First-principles data

a CuInP2S6-type monolayer of CuInP2Se6 (uniform polarization reversal at fixed lattice) was studied in r²SCAN+rVV10 (remark: not checked against measurements), where its switching barrier equals 115.21 meV per 10-atom cell. Within r²SCAN+rVV10, a CuInP2S6-type monolayer of CuInP2S6 (at -4% biaxial strain, uniform polarization reversal at fixed lattice) (remark: not checked against measurements) is found to have a switching barrier of 86.85 meV per 10-atom cell.